We ran optB88-vdW+U on SnFeBiSrO6 (R3, rhombohedral) (on the lattice of SrBiFeTiO6) and found that its total magnetic moment per atom is 0.50 Bohr magnetons per atom.

When ordered Ga0.25Al0.75Sb0.25P0.25As0.5 (Imm2, orthorhombic) (Imm2 order with 50% unlike pairs) is calculated with PET-MAD-S 1.6+D3(BJ) (machine-learned potential), the E − E(Amm2 ordering) is 19.02 meV atom⁻¹.